Computed values

compound; system; method; remark; result
aqueous-phase reaction [Ti(C₅H₇O₂)(OH)(H₂O)₃]²⁺ + C₅H₈O₂ → [Ti(C₅H₇O₂)₂(H₂O)₂]²⁺ + 2 H₂O; ligand, in any protonation state: acetylacetonate; PBE0-D3(BJ)/SMD//B3LYP-D4 with no outer waters; not checked against measurements, and ωB97M-V/SMD's mean absolute error on binding constants is 9.3 log units; common logarithm of the reaction equilibrium constant at 25 °C 3.9
formation of [TeO(H₃SiO₄)₂(OH)₃]⁻ and H₂O from [TeO(H₃SiO₄)(OH)₄]⁻ and H₄SiO₄ in aqueous media; ligand, in any protonation state: silicate; PBE0-D3(BJ)/SMD//B3LYP-D4 with 12 explicit outer waters; not checked against measurements, and ωB97M-V/SMD's mean absolute error on binding constants is 2.5 log units; common logarithm of the reaction equilibrium constant at 25 °C 2.2
ligand exchange [Sb(H₂PO₄)(OH)₂(H₂O)₂] + H₃PO₄ → [Sb(H₂PO₄)₂(OH)(H₂O)] + 2 H₂O in water; ligand, in any protonation state: phosphate; PBE0-D3(BJ)/SMD//B3LYP-D4 with 12 explicit outer waters; not checked against measurements, and ωB97M-V/SMD's mean absolute error on binding constants is 2.5 log units; common logarithm of the reaction equilibrium constant at 25 °C 2.1
aqueous-phase ligand substitution step [TiO(H₂O)₅]²⁺ + C₉H₇NO ⇄ [TiO(C₉H₇NO)(H₂O)₄]²⁺ + H₂O; ligand, in any protonation state: 8-hydroxyquinolinate; ωB97M-V/C-PCM//B3LYP-D4 with no outer waters; not checked against measurements, and ωB97M-V/SMD's mean absolute error on binding constants is 9.3 log units; common logarithm of the reaction equilibrium constant at 25 °C 4.9
formation of [WO₂(C₂H₃O₂)₂(OH)(H₂O)]⁻ and H₂O from [WO₂(C₂H₃O₂)(OH)₂(H₂O)]⁻ and C₂H₄O₂ in aqueous media; ligand, in any protonation state: acetate; ωB97M-V/SMD//B3LYP-D4 with 12 explicit outer waters; not checked against measurements, and ωB97M-V/SMD's mean absolute error on binding constants is 2.5 log units; "common logarithm of the reaction equilibrium constant at 25 °C 0.8; standard-state reaction Gibbs free energy (25 °C) -4.7 kJ/mol"
uptake of one C₂H₄O₂ by aqueous [AsO₂(C₂H₃O₂)(OH)]⁻ to form [AsO(C₂H₃O₂)₂(OH)₂]⁻; ligand, in any protonation state: acetate; ωB97M-V/C-PCM//B3LYP-D4 with no outer waters; not checked against measurements, and ωB97M-V/SMD's mean absolute error on binding constants is 9.3 log units; common logarithm of the reaction equilibrium constant at 25 °C -2.2